TaNb2W4Al (P4/mmm), neutral Ta antisite on the W site, 32-atom cell by r²SCAN+rVV10 -> mean density of states in a window of roughly ±0.4 eV centred on EF 0.786 states/eV per atom
LaTi3Si4 (Pm), Sb atom occupying a Si lattice site (site 3 of 4), 12.5% Sb by LDA -> mean density of states in a window of roughly ±0.4 eV centred on EF 0.602 states/eV per atom
TiNbGe2Si2 (C2) by PW91 -> mean density of states in a window of roughly ±0.4 eV centred on EF 0.308 states/eV per atom
rock-salt InP (Fm-3m), Pb substituting for In, 1 in 16 by LDA (remark: doubtful) -> mean density of states in a window of roughly ±0.4 eV centred on EF 0.470 states/eV per atom
MnCoBiSb3 (Pm) by GGA-PBEsol -> mean density of states in a window of roughly ±0.4 eV centred on EF 0.552 states/eV per atom, degree of spin polarisation around EF -24.29 %, maximum atom-resolved spin moment 3.025 μB
LiAg (R-3m) by GGA-PBE -> mean density of states in a window of roughly ±0.4 eV centred on EF 0.289 states/eV per atom, polarization-averaged intraband plasma energy 7.354 eV, ωp (basal plane) 7.372 eV, unscreened plasma frequency along c 7.319 eV, direction-averaged ρλ 10.16 10⁻¹⁶ Ω m², ρλ perpendicular to the c-axis 10.09 10⁻¹⁶ Ω m²
R8 germanium (R-3), substitutional Mn (site 1 of 2), under +2.4% of biaxial strain in the (0001) plane, 12.5% Mn by optB88-vdW -> mean density of states in a window of roughly ±0.4 eV centred on EF 0.465 states/eV per atom, degree of spin polarisation around EF -19.42 %, total spin moment ms of the cell 0.521 μB, maximum atom-resolved spin moment 0.558 μB
NbSn2S6 (P-3m1), Cl atom occupying a S lattice site (site 1 of 3), 1 in 24 by rVV10 -> mean density of states in a window of roughly ±0.4 eV centred on EF 0.363 states/eV per atom
Nb3VO8 (C222) by LDA -> mean density of states in a window of roughly ±0.4 eV centred on EF 0.307 states/eV per atom
ordered Ca0.75Sr0.25 (Pm-3m), neutral Sr monovacancy, 32-atom cell by GGA-PBEsol -> mean density of states in a window of roughly ±0.4 eV centred on EF 1.280 states/eV per atom
BaCdAlSi2 (P3m1), neutral Si vacancy (next to 1 Al and 3 Cd), 30-atom cell by AM05 (remark: doubtful) -> mean density of states in a window of roughly ±0.4 eV centred on EF 0.400 states/eV per atom
TaNbS2F4 (P4/mmm), neutral Nb monovacancy, 32-atom cell by GGA-PBEsol (remark: doubtful: the average over energy may be far from the value at the Fermi level itself, and can even change the other way) -> mean density of states in a window of roughly ±0.4 eV centred on EF 0.318 states/eV per atom
Hf2Ti4C3N3 (C2) by r²SCAN+D3(BJ)-ATM -> mean density of states in a window of roughly ±0.4 eV centred on EF 0.294 states/eV per atom
CuBiO3 (R-3c) by r²SCAN -> mean density of states in a window of roughly ±0.4 eV centred on EF 0.542 states/eV per atom
FeSe (iron selenide) (P4/nmm), Cl atom occupying a Se lattice site, 25% Cl by LDA (VWN) (remark: doubtful: the cells may be in different spin or electronic states, so their differences needn't come from the stated change) -> mean density of states in a window of roughly ±0.4 eV centred on EF 0.900 states/eV per atom, degree of spin polarisation around EF 5.85 %, total spin moment ms of the cell 8.868 μB, maximum atom-resolved spin moment 2.100 μB
IrPd2Ni5Si8 (Pm) by GGA-PBE -> mean density of states in a window of roughly ±0.4 eV centred on EF 0.307 states/eV per atom
NbSi2C3 (P3m1) by GGA-PBE -> mean density of states in a window of roughly ±0.4 eV centred on EF 0.367 states/eV per atom
NbMo3S8 (P-6m2), neutral H at an interstitial site, 36-atom cell by PBE+D3(BJ) -> mean density of states in a window of roughly ±0.4 eV centred on EF 0.303 states/eV per atom
Ti2CN (R-3m), P atom occupying a C lattice site, 1 in 7 by vdW-DF-C09 -> mean density of states in a window of roughly ±0.4 eV centred on EF 0.320 states/eV per atom
NiAs-type chromium antimonide (P63/mmc) by r²SCAN -> mean density of states in a window of roughly ±0.4 eV centred on EF 0.415 states/eV per atom, degree of spin polarisation around EF 64.39 %, maximum atom-resolved spin moment 3.338 μB; vs experiment: ordered moment = 2.7 μB (B8_1 (NiAs type), for Cr, given as 2S, below Neel point, neutron diffraction)
ordered Hf0.25Zr0.75 (P-6m2) by LAK -> mean density of states in a window of roughly ±0.4 eV centred on EF 0.780 states/eV per atom
PbGe2Si3C3Sn3 (Cm) by GGA-PBEsol -> mean density of states in a window of roughly ±0.4 eV centred on EF 0.240 states/eV per atom
VMoN2 (P63/mmc), neutral Mo monovacancy, 32-atom cell by LDA -> mean density of states in a window of roughly ±0.4 eV centred on EF 0.489 states/eV per atom
Ti2NbVSi8 (Pmm2) by LDA -> mean density of states in a window of roughly ±0.4 eV centred on EF 0.442 states/eV per atom
ordered PtSe1.25Te0.75 (P3m1), neutral Pt antisite on the Te site (site 2 of 3), 36-atom cell by GGA-PBE -> mean density of states in a window of roughly ±0.4 eV centred on EF 0.307 states/eV per atom
TaWS4 (P-6m2), Nb atom occupying a Ta lattice site, 1 in 4 by optB88-vdW -> mean density of states in a window of roughly ±0.4 eV centred on EF 0.344 states/eV per atom
Pd6ZnPb (P4/mmm), neutral Zn antisite on the Pd site (site 2 of 2), 32-atom cell by GGA-PBEsol -> mean density of states in a window of roughly ±0.4 eV centred on EF 0.702 states/eV per atom
MnCoFe4O8 (F-43m) by GGA-PBEsol -> mean density of states in a window of roughly ±0.4 eV centred on EF 0.793 states/eV per atom, degree of spin polarisation around EF -84.26 %, maximum atom-resolved spin moment 3.947 μB
Ir2RhAl3 (P-3m1) by GGA-PBE (remark: doubtful) -> mean density of states in a window of roughly ±0.4 eV centred on EF 0.299 states/eV per atom
MgCoO2 (R-3m), Bi atom occupying a Co lattice site, 25% Bi by GGA-PBEsol -> mean density of states in a window of roughly ±0.4 eV centred on EF 0.335 states/eV per atom, degree of spin polarisation around EF -99.92 %, total spin moment ms of the cell 8 μB, maximum atom-resolved spin moment 2.368 μB
Ti2WSi6 (C222), neutral W monovacancy, 36-atom cell by optB88-vdW -> mean density of states in a window of roughly ±0.4 eV centred on EF 0.349 states/eV per atom
ordered Hf0.5Ti0.5Si2 (Amm2) by vdW-DF -> mean density of states in a window of roughly ±0.4 eV centred on EF 0.274 states/eV per atom